| Formula | Space group | Case | Method | Remark | Result |
|---|---|---|---|---|---|
| InW | Pm-3m | - | LDA | - | average DOS within approximately ±0.4 eV of the Fermi level 0.889 states/eV per atom; mixing enthalpy (reference states: W and In, both in space group Im-3m) 917.0 meV atom⁻¹ |
| hexagonal TiNbN$_2$ | P-6m2, hexagonal | neutral titanium vacancy (V$_{\mathrm{Ti}}$), 36-site supercell | PBE | - | average DOS within approximately ±0.4 eV of the Fermi level 0.370 states/eV per atom |
| Re2N | P63/mmc | - | PBE | - | average DOS within approximately ±0.4 eV of the Fermi level 0.386 states/eV per atom |
| tetragonal WGeSi | I4mm, tetragonal | neutral germanium-on-tungsten antisite (Ge$_{\mathrm{W}}$), 27-site supercell | MS2 | doubtful: the average over energy may be far from the value at the Fermi level itself, and can even change the other way | average DOS within approximately ±0.4 eV of the Fermi level 0.240 states/eV per atom |
| GaAlNAs | R3m | Hg substituting for Al, 1 in 7 | r2SCAN | - | average DOS within approximately ±0.4 eV of the Fermi level 0.118 states/eV per atom |
| cubic VCo$_2$Al | Fm-3m, cubic | neutral vanadium vacancy (Vac$_{\mathrm{V}}$), 32-site supercell | r2SCAN+rVV10 | - | average DOS within approximately ±0.4 eV of the Fermi level 0.479 states/eV per atom; cell spin magnetic moment 11 μB; largest local spin magnetic moment μ$_{spin}$ 1.045 μB |
| Mg4Ag5Cd | P4/mmm | In substituting for Mg (site 1 of 2), 25% In | PBE | - | average DOS within approximately ±0.4 eV of the Fermi level 0.267 states/eV per atom |
| D023 zirconium trialuminide | I4/mmm, tetragonal | yttrium substitutional on zirconium (Y$_{\mathrm{Zr}}$), 25% Y substitution | TPSS | - | average DOS within approximately ±0.4 eV of the Fermi level 0.288 states/eV per atom |